hexagonal La2O3, Cr replacing La (CrLa), at the chemical potential limit most favorable to the defect by r2SCAN with HSE06 band edges => formation energy with Fermi level in mid gap 2.14 eV